DFT results

C12H8ClN3OS (space group P-1) by r²SCAN+rVV10 → E(VB) − E(VB−1) 0.11 eV
Cs2ZrCl6 (space group Fm-3m) by r²SCAN+rVV10 → E(VB) − E(VB−1) 0.00 eV
Cs3AsO3S (space group P2_1/m) by r²SCAN+rVV10 → E(VB) − E(VB−1) 0.00 eV
C11H8N2OPbS (space group P-1) by r²SCAN+rVV10 → E(VB) − E(VB−1) 0.00 eV
Cs2CeI2Br4 (space group I4/mmm) by r²SCAN+rVV10 → E(VB) − E(VB−1) 0.00 eV
C15H14O2S (space group P-1) by r²SCAN+rVV10 → E(VB) − E(VB−1) 0.18 eV
Rb3KAg2H6 (space group P-3m1) by DFT-r2SCAN → E(VB) − E(VB−1) 0.00 eV
HgCdSnSe4 (space group I-4) by r²SCAN+rVV10 → E(VB) − E(VB−1) 0.00 eV
TlBa4SbO8 (space group Cmmm) by DFT-r2SCAN → E(VB) − E(VB−1) 0.21 eV
ZnSe3O9 (space group Cc) by DFT-r2SCAN → E(VB) − E(VB−1) 0.00 eV
Zn3WN4 (space group Pmn2_1) by DFT-r2SCAN → E(VB) − E(VB−1) 0.42 eV
Bi6MoO12 (space group R-3) by DFT-r2SCAN → E(VB) − E(VB−1) 0.00 eV
Rb2TiSe3 (space group Cmcm) by r²SCAN+rVV10 → E(VB) − E(VB−1) 0.03 eV
CsScSnF6 (space group P3) by DFT-r2SCAN → E(VB) − E(VB−1) 1.94 eV
Fr2AgBi (space group Cmcm) by r²SCAN+rVV10 → E(VB) − E(VB−1) 0.09 eV
Li2InBr3 (space group P-4m2) by r²SCAN+rVV10 → E(VB) − E(VB−1) 0.79 eV
C4H12Si (space group Pnma) by r²SCAN+rVV10 → E(VB) − E(VB−1) 0.00 eV
CsKMoO4 (space group P2_1/m) by DFT-r2SCAN → E(VB) − E(VB−1) 0.00 eV
CsRbAuP (space group P2_1/m) by r²SCAN+rVV10 → E(VB) − E(VB−1) 0.86 eV
Ba2GeBi2 (space group P2_1/c) by r²SCAN+rVV10 → E(VB) − E(VB−1) 0.25 eV
LaIn(AsO4)2 (space group I-4) by DFT-r2SCAN → E(VB) − E(VB−1) 0.00 eV
KGaThBr6 (space group P-31c) by r²SCAN+rVV10 → E(VB) − E(VB−1) 0.00 eV
CsRb2Ca2Cl7 (space group I4/mmm) by r²SCAN+rVV10 → E(VB) − E(VB−1) 0.00 eV
Ba2AgP (space group R-3m) by r²SCAN+rVV10 → E(VB) − E(VB−1) 0.09 eV
SrCaSe2 (space group P4/mmm) by r²SCAN+rVV10 → E(VB) − E(VB−1) 0.00 eV
TlCu2BrCl2 (space group P2_1/m) by r²SCAN+rVV10 → E(VB) − E(VB−1) 0.00 eV
SrMgCu2H6 (space group C2/c) by DFT-r2SCAN → E(VB) − E(VB−1) 0.52 eV
SrCaPdO3 (space group C2/m) by DFT-r2SCAN → E(VB) − E(VB−1) 0.07 eV
phenakite-type Be2GeO4 by DFT-r2SCAN → E(VB) − E(VB−1) 0.00 eV
NaTbSiS4 (space group P2_1/m) by DFT-r2SCAN → E(VB) − E(VB−1) 0.25 eV
Na2SeO3 (space group P2_1/c) by DFT-r2SCAN → E(VB) − E(VB−1) 0.05 eV
NaBa4CuO4(CO3)2 (space group I-42m) by DFT-r2SCAN → E(VB) − E(VB−1) 0.23 eV